First-principles data

crystal, space group, system, theory, surface energy of the lowest termination of (201) [J/m²]
ScAgGe, P-62m, face: (2 0 1), DFT-r2SCAN, 1.27
forsterite (Mg2SiO4), -, face: (2 0 1), DFT-r2SCAN, 1.45